Computed values

HF/In2O3(111) (bixbyite phase, coverage 1.7 nm⁻², clean starting surface), 1.78 nm² cell
functional: r²SCAN+rVV10
remark: from a provisional projection
ICOHP(F-In), mean for added F bonded to 2 In: -2.87 eV
average covalent bond order ICOBI between F and In for newly added F bonded to 2 In: 0.30